DFT results

Si3GeSn2 (#44), +1.5% uniaxial strain along [010]; PBEsol; density of states within about 0.2 eV of the Fermi energy: 0.104 states/eV per atom; energy difference ΔE with respect to the unstrained lattice: 1.618 meV per atom; uniaxial stress (tension positive): 1.298 GPa
WTaSe4, sheet, +0.5% uniaxial strain in its plane, at right angles to a shortest lattice vector; PBE; density of states within about 0.2 eV of the Fermi energy: 0.534 states/eV per atom; energy difference ΔE with respect to the unstrained lattice: 0.206 meV per atom; uniaxial membrane stress (negative in compression): 0.448 N/m
Ta3MoSe6 (R3); PBEsol (remark: doubtful: the average over energy may be far from the value at the Fermi level itself, and can even change the other way); density of states within about 0.2 eV of the Fermi energy: 0.615 states/eV per atom
Al2TeS (Fmmm), at 2 GPa; r2SCAN; density of states within about 0.2 eV of the Fermi energy: 0.109 states/eV per atom
VSnS3Se (#156); PBE; density of states within about 0.2 eV of the Fermi energy: 0.539 states/eV per atom; spin polarisation of the electronic states near the Fermi level: -33.68 %; maximum spin magnetic moment on a single atom: 0.327 μB
inverse perovskite InLa3N, -1% biaxial strain in the (001) plane; optB88-vdW; density of states within about 0.2 eV of the Fermi energy: 0.480 states/eV per atom; energy difference ΔE with respect to the unstrained lattice: 2.563 meV per atom; ⟨σ_∥⟩ (tension positive): -1.527 GPa
A15 AuTa3; rSCAN; density of states within about 0.2 eV of the Fermi energy: 1.349 states/eV per atom
MnRuGa2 (P4/mmm); BLYP; density of states within about 0.2 eV of the Fermi energy: 0.550 states/eV per atom; Fermi-surface average of v_F: 3.915 10⁵ m/s; spin polarisation of the electronic states near the Fermi level: -36.28 %; maximum spin magnetic moment on a single atom: 2.518 μB